With r²SCAN, we obtain for BeO [P6₃mc, hexagonal] a formation energy per atom of -2.97 eV atom⁻¹. Experiment gives BeO (hexagonal, P63mc) a formation enthalpy of -610.9 kJ/mol (293 K).

With r2SCAN+rVV10, we obtain for In5Te4Se4 [P2/m] a magnetization M of 0.00 μB per atom.

With HSE06, we obtain for BaSnSi₅N₈ [Pmn2₁, orthorhombic] a computed E_g (direct) of 3.65 eV, a computed E_g (with SOC) of 3.29 eV, a theoretical density of 4.53 g/cc and an energy above the lowest-energy combination of other phases of 52 meV per atom.

Calculations on PtGe₂ [Fm3̄m, cubic] with r2SCAN, with the LDA for the positron yield a positron lifetime in the defect-free lattice of 190 ps.

Calculations on Sc₃Ti₁₃C₁₄ [Pm3̄m, cubic] with r²SCAN yield a K_0 of 216 GPa.

Calculations on BiAlTeO₆ [P3̄1c, trigonal] (ion: O, by: vacancy, directions: 1) with r2SCAN (on a learned potential's structures, which DFT didn't relax again where its forces were small, with any size correction from that potential's own relaxations) yield an activation energy for oxygen migration by the vacancy mechanism along the most favourable path of 1.80 eV.

Calculations on RbNa2LiSc4O8 [R-3m] with HSE06 yield a magnetization M of 0.00 μB per atom.

Calculations on Sn₂(BF₄)F₃ [Pnma, orthorhombic] with r²SCAN yield a modulus of rigidity of 4 GPa and a Young's modulus of elasticity of 12 GPa.

With r²SCAN, we obtain for the (221) surface plane of NaAgBeSiS₄ [C222₁, orthorhombic] a surface energy of 0.29 J/m^2.

With r²SCAN, we obtain for ScTi2N3 [Immm] a modulus of rigidity of 191 GPa and a Young's modulus of elasticity of 463 GPa.

With r²SCAN, we obtain for Mn₂RuSn [I4̄m2, tetragonal] a K_0 of 135 GPa.

Calculations on Sc2Se [P4/nmm] with r²SCAN yield a formation energy per atom of -1.19 eV atom⁻¹.

With r²SCAN, we obtain for the (111) surface plane of Li₂CuAl [F4̄3m, cubic] a surface energy of 0.83 J/m^2.

Calculations on the (100) surface plane of Zr₆CuAu₂ [Fmmm, orthorhombic] with PBEsol yield a surface energy of 1.85 J/m^2.

With a fit to the RPA's screening (on r2SCAN's bands), we obtain for ordered CuGa₀.₇₅Al₀.₂₅Te₂ [P4̄, tetragonal] a screening parameter μ of 1.18 Å⁻¹.

Calculations on Y₂OsPtAl₂ [Pmc2₁, orthorhombic] with r²SCAN yield a theoretical density of 8.80 g/cc, an energy above the lowest-energy combination of other phases of 35 meV per atom, a cohesive energy of 5.74 eV atom⁻¹ and a DOS(E_F) of 0.61 per eV per atom.